{"formula": "low-density amorphous structure of InGaZnO4 at 5.24 grams per cubic centimetre", "case": "O atom (bonded to 3 In and 1 Zn; 2.78 Å from the defect) at interstitial H (charge +1; as a hydroxyl; nearest metals Ga at 2.4 Å, Ga at 2.6 Å, In at 2.8 Å, In at 3.1 Å and Zn at 3.3 Å)", "xc": "DFT (r2SCAN)", "remark": "such values missed their lab check; a learned potential made the glass; includes a lasting rearrangement of the glass; the sign means little, as η is near 1", "quadrupole coupling C_Q of ¹⁷O [MHz]": 2.92, "field-gradient asymmetry η": 0.92}
{"formula": "holmium-doped tetragonal Hf0.5Zr0.5O2 (space group P42/nmc) with Ho on 12.5% of its cation sites and compensating vacancies on 3.12% of its O sites", "case": "relaxed lattice parameters and positions (zero stress), one Hf14Zr14Ho4O62 SQS, no configurational averaging", "xc": "hybrid DFT (HSE06)", "remark": "the same calculation in r2SCAN+rVV10 missed its lab check; the tetragonal cell is distorted, and is tetragonal only on average", "mean static permittivity (at fixed strain)": 33.6, "lowest principal static permittivity (at fixed strain)": 24.0, "middle principal static permittivity (at fixed strain)": 34.0, "highest principal static permittivity (at fixed strain)": 42.7}
{"formula": "GaAl7N8", "sg": "Cm", "case": "Bi on Al's site, an ordered alloy, on the 4b site with 4 N neighbours at a mean 1.89 Å", "xc": "hybrid DFT (HSE06)", "zero phonon line (electron capture at charge +1) [eV]": 2.66, "relaxation energy (electron capture at charge +1) [eV]": 0.68, "mean phonon energy (electron capture at charge +1) [meV]": 82, "lower bound on the Huang Rhys factor (electron capture at charge +1)": 8.3, "classical barrier to nonradiative capture (electron capture at charge +1) [eV]": 1.43, "emission peak if radiative (electron capture at charge +1) [eV]": 1.97}
{"formula": "the reaction SiH2I2* → SiHI2* + H* on Mo/Si-terminated tetragonal MoSi2(110)", "xc": "optB88-vdW//rev-vdW-DF2", "remark": "the same calculation in rev-vdW-DF2 missed its lab check; it probably has a faster way to split", "activation barrier from the adsorbed reactant [eV]": 0.48, "energy of the transition state relative to the gas-phase reactant [eV]": -2.22}
{"formula": "the reaction Rh(EtCp)(chd)* → Rh(cyclo[CH2CHCHCHCHCH])(EtCp)* + H* on Rh(111) precovered with 7.6 O per nm²", "case": "1.57 nm² cell, chd: 1,3-cyclohexadiene", "xc": "harmonic transition-state theory on RPBE//rev-vdW-DF2", "remark": "the layer rearranges into a lower form than its reference; includes a transfer of charge that depends on the cell, and is probably overstated; the layer has a lower arrangement that the search missed; counts from the reactant's rearranged layer; the top may be too high, as its layer is in a higher form than the reactant's; the search may have missed a lower arrangement of the layer; may be too fast, as any rise to the separated fragments isn't counted", "log10 of the forward rate constant in s⁻¹ (200 °C)": 7.8, "log10 of the forward rate constant in s⁻¹ (300 °C)": 8.6, "log10 of the forward rate constant in s⁻¹ (400 °C)": 9.2}
{"formula": "Hf–N bond breaking by HF2⁻(aq) in the HfF3-NH2 cluster model of an oxidized Hf nitride surface", "case": "3 extra explicit H2O, [etchant] = 1 M, incoming ligand coordinates to the metal first", "xc": "LC-ωPBE-D3(BJ)/SMD//B3LYP-D4", "remark": "this method missed its lab check; includes the metal's uptake of water; the metal may hold too few waters", "Gibbs energy of the reactant complex relative to the separated reactants (25 °C) [kJ/mol]": -151.6, "Gibbs energy of the first transition state relative to the separated reactants (Hf-F forms and H transfer, 25 °C) [kJ/mol]": -119.9, "Gibbs energy of the first intermediate relative to the separated reactants (with the bond whole and a new group other than water on the metal, 25 °C) [kJ/mol]": -188.4, "Gibbs energy of the second transition state relative to the separated reactants (Hf-F forms, 25 °C) [kJ/mol]": -159.4, "Gibbs energy of the second intermediate relative to the separated reactants (with the bond whole and a new group other than water on the metal, 25 °C) [kJ/mol]": -221.7, "Gibbs energy of the third transition state relative to the separated reactants (Hf-N breaks, 25 °C) [kJ/mol]": -171.3}
{"formula": "bare InAs (110) substrate", "case": "surface As atom (bonded to H and 3 In; 0.4 Å below the adsorbate-free surface's top heavy atom) beside the adsorbed product of the step NH3 → NH2* + H* (NH3 dissociates at a bond to H), adsorbate coverage of 0.64 per nm²", "xc": "HSE06 ΔSCF on r2SCAN+rVV10 geometries", "remark": "its lab check passed, but had no case like this; its calibration, in a metal, may not carry over; the product may have lower forms", "core-level As 3d5/2 binding energy (from the vacuum level of the adsorbate-free surface, calibrated to one measured line) [eV]": 45.96}
{"formula": "hydroxylated (001)-oriented monoclinic HfO2 surface with 7.6 × 10¹⁴ bridging OH/cm²", "case": "band of the antisymmetric Mo-O stretch of O bonded to two Hf and Mo (mixed with the symmetric Hf-O stretch of O bonded to two Hf and Mo; the lower in wavenumber of 2 such; one mode per cell) at the reacting site after the step O-H* + O-MoO2Cl* → (O)2MoO2* + HCl (earlier: MoO2Cl2 binds at O-H and loses Cl as HCl), 1.1 nm² per periodic cell", "xc": "DFT-PBEsol", "remark": "such values missed their lab check in r2SCAN+rVV10; the product may have lower forms; less sure, as it couples to atoms that were held", "harmonic wavenumber [cm-1]": 541}
{"formula": "zinc-blende gallium monoarsenide", "sg": "#216", "case": "Sn_Ga–V_As pair, spin-polarized, total moment 1 μB at charge state +1 and 0 μB at charge state 0, not the lowest-energy structure but a metastable one at charge state +1", "xc": "DFT (r2SCAN)", "remark": "one charge is never the lowest (negative U); one vibration describes it poorly; from an extrapolated curve; such barriers missed their lab check, and real ones can be far lower", "Marcus capture barrier (electron capture at charge +1) [eV]": 0.03, "classical capture barrier from the configuration-coordinate curves (hole capture at charge 0) [eV]": 0.02, "Marcus capture barrier (hole capture at charge 0) [eV]": 0.02}
{"formula": "tantalum disilicide (TaSi2)", "sg": "#180", "case": "free-standing wire, 0.47 nm across and running along [0001],, Ta3Si5 per period, 8 atoms in total", "xc": "DFT (r2SCAN)", "remark": "another spin state competes", "density of states at the Fermi level [states/(eV atom)]": 0.627}
{"formula": "As2Se3 in the amorphous state", "case": "one He atom, lowest-energy interstitial site of one cell, centre 2.98 Å from the nearest pristine host atom, shortest contact with the host He···Se 3.08 Å, static configuration", "xc": "r2SCAN+rVV10", "remark": "a learned potential made the glass", "harmonic wavenumber of the guest with the glass held still (highest mode) [cm-1]": 210, "harmonic wavenumber of the guest with the glass held still (2nd highest mode) [cm-1]": 100}
{"formula": "aqueous cleavage of the Si-C bond of Si(OH)2-CH2 in the ring Si(OH)2CH2(SiH2CH2) (a cluster model of SiC or SiCO) by OH⁻", "case": "3 additional explicit water molecules, 1 M etchant, associative mechanism", "xc": "ωB97M-V/SMD//B3LYP-D4", "remark": "this method missed its lab check", "Gibbs energy of the reactant complex relative to the separated reactants (25 °C) [kJ/mol]": -1.7, "Gibbs energy of the first transition state relative to the separated reactants (Si-O forms, 25 °C) [kJ/mol]": 45.0, "Gibbs energy of the intermediate relative to the separated reactants (adduct, 25 °C) [kJ/mol]": 26.4, "Gibbs energy of the second transition state relative to the separated reactants (Si-C breaks and H transfer, 25 °C) [kJ/mol]": 40.7, "Gibbs energy of the product complex relative to the separated reactants (25 °C) [kJ/mol]": -166.4}
{"formula": "amorphous InGaZnO_x (In/Ga/Zn molar ratio 1/3/6)", "case": "O atom (bonded to 1 In, 1 Ga and 2 Zn; 2.99 Å from the defect) at an O vacancy (charge 0; the missing O was bonded to 1 Ga and 2 Zn; nearest metals Zn at 1.3 Å, Ga at 1.6 Å, Ga at 2.8 Å, Zn at 2.9 Å and Zn at 3.4 Å)", "xc": "DFT (r2SCAN)", "remark": "such values missed their lab check; a learned potential made the glass", "quadrupole coupling C_Q of ¹⁷O [MHz]": 1.65, "field-gradient asymmetry η": 0.85}
{"formula": "tetragonal (P42/nmc) HfO2 with Ca on 3.12% of the cation sites, compensating vacancies on 1.56% of the O sites and uncompensated vacancies on 3.12% of the O sites", "case": "stress-free, one quasi-random Hf31CaO61 cell", "xc": "HSE06 on r2SCAN+rVV10 geometries", "remark": "not checked against measurements; the tetragonal cell is distorted, and is tetragonal only on average", "calculated band gap (counting any defect levels) [eV]": 1.8}
{"formula": "bilayer of GaSe-type In2SeTe (Se-In-In-Te from the bottom) in AbbA AbbA stacking", "case": "sites labeled bottom to top, uppercase for anions and lowercase for cations", "xc": "DFT (LDA)", "remark": "not checked against measurements", "energy relative to AbbA BccB stacking [meV per unit cell]": 97.10, "interlayer spacing between the facing atomic planes [Å]": 3.865, "electrostatic potential step (vacuum above minus below) [mV]": 543.6}
{"formula": "amorphous InGaZnO_x (In/Ga/Zn molar ratio 3/1/1)", "case": "O atom (bonded to 3 In and 1 Zn; 3.97 Å from the defect) at an O vacancy holding one H (charge +1; as H on metal; the missing O was bonded to 3 In; nearest metals In at 2.0 Å, In at 2.1 Å, In at 2.3 Å, Zn at 2.8 Å and Ga at 3.3 Å)", "xc": "LAK on r2SCAN geometries", "remark": "such values missed their lab check; a learned potential made the glass; includes a lasting rearrangement of the glass", "quadrupole coupling C_Q of ¹⁷O [MHz]": 1.42}